| compound | space group | functional | boron electric field gradient (V_zz) [×10²¹ V/m²] | boron electric field gradient (EFG) asymmetry parameter | magnitude of the B quadrupole coupling constant [MHz] | highest-frequency B NQR line [MHz] |
|---|---|---|---|---|---|---|
| hexagonal Y3Co13B2 | P6/mmm, #191 | DFT-r2SCAN | -0.49 | 0.00 | 0.477 | 0.238 |